Simulation summary

Q: What does RPBE//r2SCAN+rVV10 give for the reaction N-H* + Zr(NEtMe)4 → N-Zr(NEtMe)3* + HNEtMe (first ligand exchange) on β-Si$_{3}$N$_{4}$ (0001) surface with NH$_{2}$ and NH densities of 6.0 and 6.0 nm⁻², respectively (A = 1.50 nm² per surface cell) (remark: not checked against measurements)?
A: The ΔE$_{ads}$ before reaction (negative if bound) is 1.28 eV, the reaction energy with both reactants and products at infinite separation is 0.56 eV, the reaction energy from separated reactants to separated products, best site found is 0.78 eV and the energy of the adsorbed products relative to the separated reactants, before desorption is 2.08 eV.

Q: What does RPBE//r2SCAN+rVV10 give for the reaction SiHCl3(g) → SiHCl2* + Cl* (dissociative adsorption; the two halves go to facing atoms of two dimer rows) at whichever two nearby dimer atoms give the lowest path (bare Ge and bare Ge) on clean Ge(001)-2×1, strained by +1.5% in its plane (2.64 nm² cell) (remark: not checked against measurements)?
A: The ΔE$_{ads}$ before reaction (negative if bound) is 0.35 eV, the E(product) − E(separated reactants) is -0.44 eV and the energy change from the separated reactants to the product, at the best site located is -0.68 eV.

Q: What does rev-vdW-DF2//r2SCAN+rVV10 give for the reaction N-H* + Hf(NEtMe)4 → N-Hf(NEtMe)3* + HNEtMe (first ligand exchange) on Si(100)-(2×1) with one NH$_{2}$ and one H per dimer, all NH$_{2}$ on the same side of the dimer row (A = 1.18 nm² per surface cell) (remark: not checked against measurements)?
A: The ΔE$_{ads}$ before reaction (negative if bound) is -0.86 eV, the reaction energy with both reactants and products at infinite separation is -0.64 eV, the reaction energy from separated reactants to separated products, best site found is -0.80 eV, the energy of the adsorbed products relative to the separated reactants, before desorption is -0.97 eV and the desorption energy of the gaseous product is 0.32 eV.

Q: What does rev-vdW-DF2//r2SCAN+rVV10 give for the reaction NH3(g) → NH2* + H* (dissociative adsorption; NH2 goes to the Ga atom and H to the N atom) at two bonded surface atoms (bare Ga and bare N) on clean GaN(10-10) (1.32 nm² cell) (remark: not checked against measurements)?
A: The ΔE$_{ads}$ before reaction (negative if bound) is -1.51 eV.

Q: What does ωB97M-V//r2SCAN+rVV10 give for the reaction O-H* + Si(nPr)(OMe)3 → O-Si(OMe)3* + C3H8 (first ligand exchange) on OH-terminated amorphous SiO$_{2}$ (4.1 OH/nm²) (A = 1.45 nm² per surface cell) (remark: not checked against measurements; one patch of a glass that a learned potential made)?
A: The ΔE$_{ads}$ before reaction (negative if bound) is -1.45 eV, the reaction energy with both reactants and products at infinite separation is -2.10 eV, the reaction energy from separated reactants to separated products, best site found is -2.17 eV, the energy of the adsorbed products relative to the separated reactants, before desorption is -2.50 eV and the desorption energy of the gaseous product is 0.40 eV.

Q: What does RPBE//r2SCAN+rVV10 give for the reaction Si-H* + SiH3(NiPr2) → Si-SiH3* + HNiPr2 (ligand exchange on a hydrogen-ended surface) on H/Si$_{0.5}$Ge$_{0.5}$(100)-(2×1) with 1 H on every dimer atom (A = 1.22 nm² per surface cell) (remark: not checked against measurements; one random arrangement of the alloy)?
A: The ΔE$_{ads}$ before reaction (negative if bound) is 0.41 eV and the reaction energy with both reactants and products at infinite separation is -0.13 eV.

Task: estimate the HSE06-D3(BJ)//r2SCAN+rVV10 result for the reaction SiH2Cl2(g) → SiHCl2* + H* (dissociative adsorption) at the two atoms of one dimer (bare Si and bare Si) on clean Si(001)-2×1, with one P atom in the nearest like top site that isn't bonded to the site (2.36 nm² cell) (remark: not checked against measurements).
Answer: ΔE$_{ads}$ before reaction (negative if bound) -0.64 eV and E(product) − E(separated reactants) -2.56 eV

Q: What does RPBE//r2SCAN+rVV10 give for the reaction Ru(dmbd)(CO)3 → C9H9O3Ru* + H* (dissociative adsorption; dmbd = 2,3-dimethylbutadiene) on Ru(0001) clean surface (A = 1.01 nm² per surface cell) (remark: not checked against measurements)?
A: The ΔE$_{ads}$ before reaction (negative if bound) is -0.71 eV.

Q: What does HSE06-D3(BJ)//r2SCAN+rVV10 give for the etch step (*C)3SiH + HF(g) → (*C)3SiF + H2(g) (HF replacing H) on 4H-SiC(0001) surface with each topmost Si atom terminated by one H atom (simulation cell of 0.98 nm²) (remark: not checked against measurements; on the hexagonally stacked one of this polytype's two terraces)?
A: The energy of adsorption before reaction (negative = favourable) is -0.12 eV, the E$_{rxn}$ (non-interacting products minus non-interacting reactants) is -1.18 eV, the reaction energy before product desorption (relative to isolated reactants) is -1.23 eV and the desorption energy of the gas-phase product is 0.05 eV.

Q: What does RPBE//r2SCAN+rVV10 give for the ligand transfer F* + SiCl4 → Cl* + SiFCl3, which hands Cl to a top Al atom (originally bonded to 4 F and 2 O) on amorphous AlOF (surface area of 1.39 nm² per cell) (remark: not checked against measurements; one site of one small amorphous model; the starting site has a lower form)?
A: The adsorption energy of the reactant in the initial state, negative when bound is 0.33 eV, the energy of the separated products relative to the separated reactants is -0.03 eV, the ΔE from separated reactants to adsorbed products, prior to desorption is 0.18 eV and the product desorption energy is -0.21 eV.

Q: What does r2SCAN+rVV10 give for the ligand transfer F* + AlCl(CH3)2 → CH3* + AlFCl(CH3), which hands CH3 to a top Sn atom (originally bonded to 5 O and 1 F) on fluorinated (110)-oriented rutile SnO$_{2}$ with a surface fluorine concentration of 9.3 atoms nm⁻² (surface area of 1.29 nm² per cell) (remark: not checked against measurements; its electronic state is in doubt; sensitive to the slab's thickness)?
A: The adsorption energy of the reactant in the initial state, negative when bound is -1.46 eV.

Task: estimate the RPBE//r2SCAN+rVV10 result for the reaction O-WF5* + H2O → O-WF4(OH)* + HF (co-reactant's ligand exchange; following O-H* + WF6 → O-WF5* + HF; the grafted W is bonded to one O and one OH of the surface) on amorphous InGaZnO4 with 6.9 OH per nm² (1.16 nm² cell) (remark: not checked against measurements; one patch of a glass that a learned potential made).
Answer: ΔE$_{ads}$ before reaction (negative if bound) -0.12 eV, reaction energy with both reactants and products at infinite separation 0.10 eV, energy of the adsorbed products relative to the separated reactants, before desorption 0.08 eV and desorption energy of the gaseous product 0.02 eV

Task: estimate the RPBE//r2SCAN+rVV10 result for the etch step CH3F(g) → CH3 (on 1 O) + F (on 2 Sr) (CH3F breaking its C-F bond) on clean tetragonal SrTiO$_{3}$(001) with SrO as the outermost layer (surface area of 1.21 nm² per cell) (remark: not checked against measurements).
Answer: adsorption energy of the reactant in the initial state, negative when bound -0.03 eV and energy of the product relative to the separated reactants -1.34 eV

Q: What does r2SCAN+rVV10 give for the reaction Si2H6(g) → SiH3* + SiH3* (dissociative adsorption; SiH3 goes to the P atom and SiH3 to the In atom) at the two atoms of one dimer (bare In and bare P) on mixed-dimer (2×4) reconstruction of clean InP(001) (A = 2.77 nm² per surface cell) (remark: not checked against measurements)?
A: The ΔE$_{ads}$ before reaction (negative if bound) is -0.34 eV and the E(product) − E(separated reactants) is -0.05 eV.

Q: What does RPBE//r2SCAN+rVV10 give for the ligand transfer F* + HCl → Cl* + HF, which hands Cl to a top Hf atom (originally bonded to 5 F and 3 O) on fluorinated monoclinic HfO2(-111), with 18.3 F per nm² (1.31 nm² cell) (remark: not checked against measurements; the starting site has a lower form; the surface is metastable, as it has a lower form)?
A: The adsorption energy of the reactant in the initial state, negative when bound is 0.25 eV.

Task: estimate the HSE06-D3(BJ)//r2SCAN+rVV10 result for the reaction Si2H6(g) → SiH3* + SiH3* (dissociative adsorption; SiH3 goes to the Si atom and SiH3 to the Ge atom) at the two atoms of one dimer (bare Si and bare Ge) on pseudomorphic Si$_{0.75}$Ge$_{0.25}$(001)-2×1 on the Si lattice (−1.0% strain), with co-adsorbed H on sites surrounding the reaction site (A = 2.36 nm² per surface cell) (remark: not checked against measurements; one random arrangement of the alloy).
Answer: ΔE$_{ads}$ before reaction (negative if bound) -0.66 eV and E(product) − E(separated reactants) -2.59 eV

Q: What does r2SCAN+rVV10 give for the reaction SiH3CH3(g) → SiH2CH3* + H* (dissociative adsorption) at the two atoms of one dimer (bare Si and bare Si) on clean Si(001)-2×1, with one As atom just under the site (2.36 nm² cell) (remark: not checked against measurements; its electronic state is in doubt)?
A: The ΔE$_{ads}$ before reaction (negative if bound) is -0.56 eV.

Task: estimate the ωB97M-V//r2SCAN+rVV10 result for the reaction H(g) + H* → H2(g) (abstraction by a radical) at a surface C atom on H-covered diamond(001)-2×1 (A = 1.01 nm² per surface cell) (remark: not checked against measurements).
Answer: ΔE$_{ads}$ before reaction (negative if bound) 0.08 eV, reaction energy with both reactants and products at infinite separation 0.13 eV, energy of the adsorbed products relative to the separated reactants, before desorption 0.05 eV and desorption energy of the gaseous product 0.08 eV

Task: estimate the r2SCAN+rVV10 result for the reaction Cl(g) + H* → HCl(g) (abstraction by a radical) at a surface Si atom at a step's edge on H-covered 4H-SiC(000-1) with bilayer steps (2.62 nm² cell) (remark: not checked against measurements; a carrier lies partly on the slab's underside; the surface has already gained unpaired spins).
Answer: ΔE$_{ads}$ before reaction (negative if bound) -1.24 eV

Q: What does RPBE//r2SCAN+rVV10 give for the ligand transfer O* + SF4 → O-SF3* + F*, which hands F to a top Al atom (originally bonded to 3 O) on bare a-Al$_{2}$O$_{3}$ slab (surface area of 1.11 nm² per cell) (remark: not checked against measurements; a ligand has nearly transferred in the adsorbed state; one patch of a glass that a learned potential made)?
A: The adsorption energy of the reactant in the initial state, negative when bound is -0.21 eV.

Q: What does r2SCAN+rVV10 give for the reaction O-Hf(C5H5)(NMe2)2* + H2O → O-Hf(C5H5)(NMe2)(OH)* + HNMe2 (co-reactant's ligand exchange; following O-H* + HfCp(NMe2)3 → O-Hf(C5H5)(NMe2)2* + HNMe2; the grafted Hf is bonded to one O and one OH of the surface) on hydroxylated hexagonal La$_{2}$O$_{3}$(0001) at a coverage of 10.0 OH per nm² (A = 1.20 nm² per surface cell) (remark: not checked against measurements)?
A: The ΔE$_{ads}$ before reaction (negative if bound) is -0.84 eV and the energy of the adsorbed products relative to the separated reactants, before desorption is -0.63 eV.

Q: What does HSE06-D3(BJ)//r2SCAN+rVV10 give for the ligand transfer Cl* + H(Me2amd) → Me2amd* + HCl (Me2amd = N,N'-dimethylacetamidinate), which hands Me2amd to a top Mg atom (originally bonded to 5 Cl) on MgCl2(10-14) (1.56 nm² cell) (remark: not checked against measurements)?
A: The adsorption energy of the reactant in the initial state, negative when bound is -1.47 eV, the ΔE from separated reactants to adsorbed products, prior to desorption is 0.44 eV and the reaction energy with the surface in its lowest-energy configuration found, separated reactants to separated products is 0.41 eV.

Task: estimate the HSE06-D3(BJ)//r2SCAN+rVV10 result for the reaction Ge2H6(g) → GeH3* + GeH3* (dissociative adsorption; GeH3 goes to the Sn atom and GeH3 to the Ge atom) at the two atoms of one dimer (bare Ge and bare Sn) on otherwise H-saturated Ge(001)(2×1) (A = 2.56 nm² per surface cell) (remark: not checked against measurements).
Answer: ΔE$_{ads}$ before reaction (negative if bound) -0.75 eV and energy change from the separated reactants to the product, at the best site located -2.07 eV

Q: What does RPBE//r2SCAN+rVV10 give for the reaction O-H* + In(acac)3 → O-In(acac)2* + Hacac (first ligand exchange) on hydroxylated (111) surface of bixbyite-type In$_{2}$O$_{3}$, bearing 3.4 bridging OH groups per square nanometre (A = 1.78 nm² per surface cell) (remark: not checked against measurements)?
A: The ΔE$_{ads}$ before reaction (negative if bound) is 1.29 eV, the reaction energy with both reactants and products at infinite separation is 0.93 eV, the reaction energy from separated reactants to separated products, best site found is 0.29 eV, the energy of the adsorbed products relative to the separated reactants, before desorption is 1.38 eV and the desorption energy of the gaseous product is -0.45 eV.

Q: What does HSE06-D3(BJ)//r2SCAN+rVV10 give for the reaction O-H* + AlCl3 → O-AlCl2* + HCl (first ligand exchange) on OH-covered wurtzite ZnO(0001) with 5.6 bridging OH groups per nm² (A = 1.08 nm² per surface cell) (remark: not checked against measurements; a more strongly bound state lies off this path; the polar slab has an unscreened field)?
A: The ΔE$_{ads}$ before reaction (negative if bound) is -3.95 eV.

Q: What does r2SCAN+rVV10 give for the etch step CCl4(g) → CCl (on 1 Ir) + Cl (on 1 Ir) + 2 Cl (each on 3 Ir) (CCl4 breaking its C-Cl bond) on clean Ir(111) surface (surface area of 1.02 nm² per cell) (remark: not checked against measurements)?
A: The adsorption energy of the reactant in the initial state, negative when bound is -0.91 eV and the energy of the product relative to the separated reactants is -3.99 eV.

Task: estimate the ωB97M-V//r2SCAN+rVV10 result for the ligand transfer F* + Si(CH3)4 → CH3* + SiF(CH3)3, which hands CH3 to a top Ca atom (originally bonded to 7 F) on (111) CaF$_{2}$ surface (surface area of 1.52 nm² per cell) (remark: not checked against measurements).
Answer: adsorption energy of the reactant in the initial state, negative when bound -0.34 eV, energy of the separated products relative to the separated reactants 1.50 eV, ΔE from separated reactants to adsorbed products, prior to desorption 1.00 eV and product desorption energy 0.50 eV

Q: What does ωB97M-V//r2SCAN+rVV10 give for the ligand transfer F* + Hacac → acac* + HF, which hands acac to a top La atom (originally bonded to 9 F) on (0001) LaF$_{3}$ surface (surface area of 1.33 nm² per cell) (remark: not checked against measurements)?
A: The adsorption energy of the reactant in the initial state, negative when bound is -1.38 eV and the reaction energy with the surface in its lowest-energy configuration found, separated reactants to separated products is -0.13 eV.